Computed values

When Pd₃V₂(110) [Cmcm] (8.9 Å film) is calculated with rev-vdW-DF2 (remark: doubtful: it includes the strain energy of another functional's geometry), the surface energy is 2.47 J/m².

When Mo₄HfSc [F-43m] is calculated with r²SCAN, the density of states within about 0.4 eV of the Fermi level is 0.789 states/eV per atom.

When InAuCd [F-43m] is calculated with r²SCAN, the volume is 23.2 Å³ per atom.

When BaScAu [P4/nmm] is calculated with AM05 (remark: doubtful: it includes the strain energy of another functional's geometry), the formation energy is -0.46 eV per atom.

When SnPb₂S₂Te(11-20) [P-3m1] (4.3 Å film) is calculated with LAK, the ionization potential is 4.86 eV.

We ran WC on AgHfSc(010) [Pnma] (9.5 Å film) (remark: doubtful: it includes the strain energy of another functional's geometry) and found that its surface energy is 1.68 J/m².

When substitutional selenium on the iodine site (Se_I) (site 2 of 2) in ordered NaBr₀.₂I₀.₈ [I4/mmm] (1 in 12) is calculated with SevenNet-0 (machine-learned potential), the substitution energy is 1.71 eV.

When a (010) film of Ta3Al (about 10 Å thick (on the ordered crystal's own axes), with Si for the outermost Al) is calculated with HSE12, the density of states within about 0.2 eV of the Fermi level is 0.426 states/eV per atom.